Simulation summary

Q: What does DFT-PBE give for Cs2BaAsI [P63/mmc]?
A: The net moment is 0.00 μB/atom.

Q: What does DFT (r2SCAN) give for intermetallic NbFe4Al8 [I4/mmm]?
A: The net moment is 0.52 μB/atom.

Task: estimate the DFT (r2SCAN) result for holmium gold oxide (Ho3AuO6) [P-1] (remark: 4f moments left out).
Answer: net moment 0.00 μB/atom

Q: What does DFT (r2SCAN) give for AuThN [I41/amd]?
A: The net moment is 0.00 μB/atom.